crystal & system & theory & remark & stable charge q between the valence and conduction band edges of a-La2O3 [e] \\
\hline
interstitial O near the interface of amorphous La2O3 on amorphous SiO2 & 4.8 Å into the amorphous SiO2 from interface 2, bonded to 1 O + 1 Si at charge 0, bonded to 2 Si at charge -2 & TASK & one site in one model; shallow levels aren't counted; includes a wider rearrangement of the stack; the defect moves or rebonds away from this site; its depth differs with its charge & -2 \\